monoclinic hafnium(IV) oxide [P2₁/c], (Hᵢ–Ta_Hf) defect complex, charge +1, spin 1/2, about C1 symmetry, nucleus: O with 1 H at 1.91 Å, 1 Ta at 2.06 Å and 2 Hf at 2.08 to 2.14 Å, 2.06 Å from the atom with the most spin by r2SCAN on HSE06 geometries (remark: this charge is never the stable one; in a test radical the isotropic part was over 25% off the all-electron value) → a_iso(¹⁷O) -0.68 MHz, ¹⁷O dipolar hyperfine coupling T (A∥ = a_iso + 2T) -3.51 MHz
alpha-quartz SiO2 [P3221], S on O's site next to interstitial O, charge +1, spin 1/2, about C1 symmetry, nucleus: O with 2 Si at 1.61 to 1.62 Å, 2.98 Å from the atom with the most spin by r2SCAN on HSE06 geometries (remark: in a test radical the isotropic part was over 25% off the all-electron value) → a_iso(¹⁷O) -6.98 MHz, ¹⁷O dipolar hyperfine coupling T (A∥ = a_iso + 2T) -3.61 MHz
wurtzite zinc monoxide [P6₃mc], (Mg_Zn–Ag_Zn) defect complex, charge 0, spin 1/2, about C1 symmetry, nucleus: O with 3 Zn at 1.94 to 1.99 Å and 1 Ag at 2.08 Å, 2.08 Å from the atom with the most spin by r2SCAN on HSE06 geometries (remark: in a test radical the isotropic part was over 25% off the all-electron value) → a_iso(¹⁷O) -28.6 MHz, ¹⁷O dipolar hyperfine coupling T (A∥ = a_iso + 2T) -25.5 MHz
zircon-type hafnium(IV) silicate, (Va_O–Si_Hf) defect complex, charge -1, spin 1/2, about C1 symmetry, nucleus: O with 1 Si at 1.61 Å and 1 Hf at 2.16 Å, 2.38 Å from the atom with the most spin by DD-PBE0 on HSE06 geometries → a_iso(¹⁷O) -90.7 MHz, ¹⁷O dipolar hyperfine coupling T (A∥ = a_iso + 2T) -8.22 MHz, nuclear quadrupole coupling constant of ¹⁷O 2.85 MHz, N↑ − N↓ in the atom's Voronoi cell 0.066 electrons
beta-gallium sesquioxide [C2/m], Ca_Ga, charge +1, spin 1, on the Ga site with 6 O at a mean 2.00 Å, about C1 symmetry, nucleus: O with 2 Ga at 1.91 to 2.06 Å and 1 Ca at 2.31 Å, with the most spin by DD-PBE0 on HSE06 geometries → a_iso(¹⁷O) -30.0 MHz, ¹⁷O dipolar hyperfine coupling T (A∥ = a_iso + 2T) -62.8 MHz, nuclear quadrupole coupling constant of ¹⁷O -14.2 MHz, N↑ − N↓ in the atom's Voronoi cell 0.846 electrons
α-aluminum(III) oxide [R-3c], (Mg_Al–Mg_Al) defect complex, charge -1, spin 1/2, about C1 symmetry, nucleus: O with 2 Al at 1.83 to 1.95 Å and 2 Mg at 2.02 to 2.29 Å, with the most spin by hybrid DFT (HSE06) → a_iso(¹⁷O) -43.9 MHz, ¹⁷O dipolar hyperfine coupling T (A∥ = a_iso + 2T) -115 MHz, nuclear quadrupole coupling constant of ¹⁷O -13.4 MHz, nuclear quadrupole coupling asymmetry η 0.09, N↑ − N↓ in the atom's Voronoi cell 0.745 electrons, site-projected net spin of s character (PAW sphere) 0.011 electrons
rutile tin(IV) oxide [P4₂/mnm], (N_O–F_O) defect complex, charge +1, spin 1/2, about C2v symmetry, nucleus: O with 3 Sn at 2.05 to 2.09 Å, 2.9 Å from the atom with the most spin, mean of 4 alike by DD-PBE0 on HSE06 geometries → a_iso(¹⁷O) -2.23 MHz, ¹⁷O dipolar hyperfine coupling T (A∥ = a_iso + 2T) -2.80 MHz, nuclear quadrupole coupling constant of ¹⁷O 6.58 MHz, N↑ − N↓ in the atom's Voronoi cell 0.013 electrons
c-diindium trioxide, (Oᵢ–Zr_In) defect complex, charge 0, spin 1/2, on the In site with 6 O at a mean 2.19 Å, about C1 symmetry, nucleus: O with 1 Zr at 2.01 Å, 1 O at 2.09 Å and 1 In at 2.10 Å, part of the defect and with the most spin by DD-PBE0 on HSE06 geometries (remark: this charge is never the stable one) → a_iso(¹⁷O) -45.9 MHz, ¹⁷O dipolar hyperfine coupling T (A∥ = a_iso + 2T) -91.5 MHz, nuclear quadrupole coupling constant of ¹⁷O -9.34 MHz, N↑ − N↓ in the atom's Voronoi cell 0.570 electrons
monoclinic zirconium(IV) oxide [P2₁/c], Y_Zr, charge +1, spin 1, about C1 symmetry, nucleus: O with 2 Zr at 2.12 to 2.14 Å, 1 O at 2.26 Å and 1 Y at 2.26 Å, 2.65 Å from the atom with the most spin by PBEsol on HSE06 geometries (remark: a lower, rearranged state exists) → a_iso(¹⁷O) -21.5 MHz, ¹⁷O dipolar hyperfine coupling T (A∥ = a_iso + 2T) -31.2 MHz, nuclear quadrupole coupling constant of ¹⁷O -7.23 MHz, N↑ − N↓ in the atom's Voronoi cell 0.415 electrons
hafnium zirconate (HfZrO₄) [Pc], (Hᵢ–W_Hf) defect complex, polar orthorhombic phase, Hf and Zr in alternate (001) planes, charge -1, spin 1, about C1 symmetry, nucleus: O with 1 Hf at 2.03 Å and 2 Zr at 2.03 to 2.13 Å, 2.93 Å from the atom with the most spin by hybrid DFT (HSE06) → a_iso(¹⁷O) -5.98 MHz, ¹⁷O dipolar hyperfine coupling T (A∥ = a_iso + 2T) -0.77 MHz, nuclear quadrupole coupling constant of ¹⁷O 0.84 MHz, nuclear quadrupole coupling asymmetry η 0.89, N↑ − N↓ in the atom's Voronoi cell 0.016 electrons, site-projected net spin of s character (PAW sphere) 0.001 electrons
indium gallium zinc oxide (InGaZnO₄) [P2/m], (N_O–N_O) defect complex, Ga and Zn ordered in rows, charge +1, spin 1/2, on the O site with 2 Ga and 2 Zn at a mean 1.99 Å and the O site with 2 Ga and 2 Zn at a mean 1.99 Å, about C2h symmetry, nucleus: O with 1 Zn at 2.01 Å and 3 In at 2.17 to 2.20 Å, 3.44 Å from the atom with the most spin, mean of 4 alike by r2SCAN on HSE06 geometries (remark: in a test radical the isotropic part was over 25% off the all-electron value) → a_iso(¹⁷O) -2.57 MHz, ¹⁷O dipolar hyperfine coupling T (A∥ = a_iso + 2T) -0.92 MHz
periclase (magnesium monoxide), (Ti_Mg–Al_Mg) defect complex, charge +1, spin 1, about C2v symmetry, nucleus: O with 1 Al at 1.96 Å, 4 Mg at 2.08 to 2.30 Å and 1 Ti at 2.16 Å, 2.16 Å from the atom with the most spin, mean of 2 alike by r2SCAN on HSE06 geometries (remark: in a test radical the isotropic part was over 25% off the all-electron value) → a_iso(¹⁷O) -1.32 MHz, ¹⁷O dipolar hyperfine coupling T (A∥ = a_iso + 2T) 0.98 MHz
A-type lanthanum sesquioxide, (Va_La–N_O) defect complex, charge -3, spin 1/2, on the O site with 6 La at a mean 2.73 Å, about C1 symmetry, nucleus: O with 4 La at 2.35 to 2.46 Å, 4.32 Å from the atom with the most spin by r2SCAN on HSE06 geometries (remark: in a test radical the isotropic part was over 25% off the all-electron value) → a_iso(¹⁷O) -1.01 MHz, ¹⁷O dipolar hyperfine coupling T (A∥ = a_iso + 2T) -0.66 MHz
ZrSiO4 [I41/amd], Y on Zr's site next to a vacancy of O, charge 0, spin 1/2, about Cs symmetry, nucleus: O with 1 Si at 1.62 Å, 1 Zr at 2.12 Å and 1 Y at 2.34 Å, 3.53 Å from the atom with the most spin, mean of 2 alike by r2SCAN on HSE06 geometries (remark: this charge is never the stable one; in a test radical the isotropic part was over 25% off the all-electron value) → a_iso(¹⁷O) -4.79 MHz, ¹⁷O dipolar hyperfine coupling T (A∥ = a_iso + 2T) -2.03 MHz
tetragonal germanium(IV) oxide, (N_O–N_O) defect complex, charge +1, spin 1/2, about C1 symmetry, nucleus: O with 3 Ge at 1.85 to 1.93 Å, 2.43 Å from the atom with the most spin by PBEsol on HSE06 geometries (remark: this charge is never the stable one) → a_iso(¹⁷O) -9.34 MHz, ¹⁷O dipolar hyperfine coupling T (A∥ = a_iso + 2T) -6.10 MHz, nuclear quadrupole coupling constant of ¹⁷O 7.15 MHz, N↑ − N↓ in the atom's Voronoi cell 0.035 electrons
anatase titanium(IV) oxide, substitutional vanadium on the titanium site, charge +2, spin 1/2, about C1 symmetry, nucleus: O with 1 V at 1.79 Å and 2 Ti at 2.08 to 2.10 Å, 2.62 Å from the atom with the most spin by r2SCAN on HSE06 geometries (remark: a lower, rearranged state exists; in a test radical the isotropic part was over 25% off the all-electron value) → a_iso(¹⁷O) -11.6 MHz, ¹⁷O dipolar hyperfine coupling T (A∥ = a_iso + 2T) -9.34 MHz
4H-carborundum, (O_C–Mg_Si) defect complex, 4H polytype, charge -1, spin 1/2, on the hexagonal site of C and the quasi-cubic site of Si, about Cs symmetry, nucleus: O with 2 Si at 1.75 Å and 1 Mg at 2.05 Å, part of the defect, 2.59 Å from the atom with the most spin by r2SCAN on HSE06 geometries (remark: in a test radical the isotropic part was over 25% off the all-electron value) → a_iso(¹⁷O) -51.8 MHz, ¹⁷O dipolar hyperfine coupling T (A∥ = a_iso + 2T) -3.00 MHz